{"formula": "Pt6AgAuB2", "sg": "P6/mmm", "xc": "r2SCAN", "real part of the dielectric function at 633 nm": -10, "optical dielectric constant (imaginary part, 633 nm)": 15}
{"formula": "monoclinic La4As2N2Se", "sg": "#12", "xc": "r2SCAN+rVV10", "K/G": 1.62, "longitudinal acoustic velocity [km s⁻¹]": 3.89, "S-wave velocity VS [km s⁻¹]": 2.26, "mean acoustic wave velocity [km s⁻¹]": 2.51, "θD [K]": 248, "lower limit of lattice thermal conductivity [W m-1 K-1]": 0.52}
{"formula": "trigonal cesium nonachlorodibismuthate", "sg": "#164", "xc": "r2SCAN+SOC", "spin splitting ΔEVB [meV]": 0.00, "linear-in-k valence-band spin-splitting parameter [eV Å]": 0.00, "conduction band spin-splitting energy [meV]": 0.00, "conduction band spin splitting parameter αc [eV Å]": 0.00}
{"formula": "tetragonal Ti4Pd5Zn", "sg": "#123", "xc": "r2SCAN", "ħω_p [eV]": 4.09, "Fermi-surface rms average of vF [×10⁵ m/s]": 3.71, "resistivity–mean free path product (ρλ) [×10⁻¹⁶ Ω m²]": 11.8, "smallest principal plasma frequency [eV]": 3.81, "highest plasma frequency ωp in any direction [eV]": 4.23, "ρ × λ (best axis) [×10⁻¹⁶ Ω m²]": 11.0}
{"formula": "orthorhombic YbRhIn", "sg": "#62", "xc": "r2SCAN", "ε2^inter(0.5 eV)": 95, "ε2^inter(0.75 eV)": 59, "ε2^inter(1 eV)": 37, "ε2^inter(1.25 eV)": 29, "ε2^inter(1.5 eV)": 23, "ε2^inter(2 eV)": 16}
{"formula": "triclinic C13H10BrNO2", "sg": "#2", "xc": "r2SCAN+rVV10", "a-axis hole mass mh,a [m0]": 2.3, "mh* (7° from b*) [m0]": 46}
{"formula": "olivine-type CaYbInS4", "xc": "r2SCAN+rVV10", "atomic volume [Å^3/atom]": 25.4}
{"formula": "orthorhombic chromium antimony triselenide", "sg": "#62", "xc": "r2SCAN+rVV10", "hole effective density of states (Nv) at room temperature [cm^-3]": 8.9e+18, "ΔE to next VB (same spin) [eV]": 0.04, "energy distance to the opposite-spin VBM [eV]": 0.30}